DFT results

When a HfZn2/Ge(111) stack is calculated with r2SCAN with HSE06 band edges (remark: this method failed its lab check), the barrier height Φ_Bn is 0.42 eV and the barrier height Φ_Bp is 0.24 eV.

When MoIr on SiGe(110) is calculated with r2SCAN with HSE06 band edges (remark: this method failed its lab check), the barrier height Φ_Bn is 0.75 eV and the barrier height Φ_Bp is 0.28 eV.

We ran r2SCAN+rVV10 on 1L-ZrSe3 in contact with Ag(111) (remark: the sheet didn't stay whole) and found that its W_ad (unrelaxed) is 1.202 J/m², its vertical distance between the monolayer and the surface is 2.606 angstrom, its work function Φ of the contact is 4.503 eV and its sheet-induced vacuum level shift is 0.422 eV.

We ran r2SCAN on W2B on Si(001) and found that its interface energy per unit area is 1.60 J/m².

We ran r2SCAN+rVV10 on Ca(001) on CaF2(110) (fluorite structure) and found that its interface distance d_int is 2.02 angstrom.

When the Ag2SiS3(001)/CaBr2(010) interface is calculated with r2SCAN+rVV10 with HSE06 band edges, the valence band lineup (Ag2SiS3 measured from CaBr2) is 1.90 eV and the conduction band lineup (Ag2SiS3 measured from CaBr2) is -1.48 eV.

We ran r2SCAN+rVV10 on WC(10-10)/HgI2(001) and found that its smallest cross-interface atomic separation is 3.50 angstrom and its interfacial dipole is 0.11 eV.

When F-43m InP(100) on F-43m CdS(100), fit 2 is calculated with r2SCAN+rVV10 (remark: this method missed its lab check), the conduction band lineup (InP measured from CdS) is 0.05 eV. In experiments on the interface of CdS with InP, the conduction band offset is 0.56 eV (InP's edge is the higher).

When the Ge(100)/Si(100) interface, lattice match 2 is calculated with r2SCAN+rVV10, the valence band lineup (Ge measured from Si) is 0.66 eV. As measured, the interface of Ge with Si has a valence band offset of 0.78 eV (Ge's edge is the higher, unstrained, derived from SiGe alloys assuming core levels as reference, spatially resolved EELS).

We ran r2SCAN+rVV10 on P6/mmm Li3N(10-10) on R-3c LaAlO3(01-12) and found that its smallest cross-interface atomic separation is 1.83 angstrom.

When the Ag2MoO4(110)/cubic ZnS(110) interface is calculated with r2SCAN+rVV10 with HSE06 band edges, the valence band lineup (Ag2MoO4 measured from ZnS) is -0.63 eV and the conduction band lineup (Ag2MoO4 measured from ZnS) is -0.54 eV.

We ran r2SCAN+rVV10 with HSE06 band edges on F-43m ZnSe(110) on P212121 Ag2GeO3(001) and found that its valence band lineup (ZnSe measured from Ag2GeO3) is -0.11 eV and its conduction band lineup (ZnSe measured from Ag2GeO3) is 0.99 eV.